## elementary step SiCl2CH2CHCH2* + * → CH2CHCH2* + SiCl2* on Si-terminated NiSi2(111)
r2SCAN+rVV10//rev-vdW-DF2 results
remark: not checked against measurements
reaction energy (each species adsorbed separately): 0.67 eV

## a-HfO2 (6.7 OH/nm²), reaction MoCl5 → MoCl4* + Cl* at a full inhibitor layer of butylphosphonic acid (bound by BuPO3H2 + OH* → PC4H10O3* + H2O; 3.3 per nm²), 1.19 nm² cell
optB88-vdW//r2SCAN+rVV10 results
remark: not checked against measurements; one patch of a glass that a learned potential made
reaction energy (from the separated reactants to the adsorbed products): -0.31 eV